Computed values

compound; system; theory; remark; base-10 logarithm of the ratio of uptake rates on H-passivated Si versus SiO2 at 150 °C; base-10 logarithm of the ratio of uptake rates on H-passivated Si versus SiO2 at 250 °C; base-10 logarithm of the ratio of uptake rates on H-passivated Si versus SiO2 at 350 °C
Si(100)-(2×1), with one H on each dimer atom versus amorphous SiO2 with 4.1 OH per nm²; initial uptake of tetrakis(ethylmethylamido)hafnium with no inhibitor, precursor at 10 Pa; transition-state theory on HSE06-D3(BJ)//r2SCAN+rVV10 (no better than guessing on published processes); "r2SCAN+rVV10 missed its lab check on sticking probabilities; first steps on ideal surfaces, not a film's selectivity; one patch of a glass that a learned potential made; the slab has a lower form; this approach missed its lab check on selectivity; uptake on SiO2 may be too high"; -3.1; -4.0; -4.8